Calculated properties

We ran HSE06 on interstitial H near the interface of amorphous Al2O3 on amorphous InGa3Zn2O8 (0.6 Å into the amorphous InGa3Zn2O8 from interface 1, bonded to 1 O at charge +1, bonded to 1 Zn at charge -1) (remark: one site in one model; a metastable level; this method missed its lab check) and found that its vertical charge transition level above the VBM of amorphous InGa3Zn2O8 (charge 0 → -1) is 3.07 eV, its lattice relaxation energy following the vertical 0 → -1 transition is 1.45 eV, its vertical charge transition level above the VBM of amorphous InGa3Zn2O8 (charge -1 → 0) is 0.51 eV, its lattice relaxation energy following the vertical -1 → 0 transition is 1.11 eV and its total mass-weighted displacement, 0/-1 is 4.1 amu^½ Å.